cubic ZrSnCa₂O₆ (Fm3̄m), at 20 GPa | PBE0@PBE | calculated band gap E_g 6.97 eV
hexagonal WTaN₂ (P6̄m2), -0.75% biaxial strain in the (10-10) plane | DFT-PBEsol | electronic DOS in a window of about ±0.2 eV centered on the Fermi energy 0.400 states/eV per atom | average Fermi velocity 5.780 10⁵ m/s | strain-induced change in total energy 3.109 meV/atom | mean in-plane stress σ_∥ (positive = tensile) -6.204 GPa
orthorhombic Ir₂RuTiO₈ (Pmmm) | DFT-PBE | bulk modulus 251 GPa
ZrSe₂, two-dimensional crystal | DFT-PBE | VBM depth below vacuum 5.62 eV